According to HSE06+D3(BJ), W2Mo2S5Te3 (Pm) has a calculated maximum gap around the Fermi energy of 0.837 eV and a calculated gap between the highest occupied and lowest unoccupied levels of 0.837 eV. At the HSE06 level, a Se-for-S substitution (Se_S) in Mg4 S1 Te3 (Pmn2_1) (1/4 substitution) shows a calculated maximum gap around the Fermi energy of 3.262 eV and a calculated gap between the highest occupied and lowest unoccupied levels of 3.262 eV.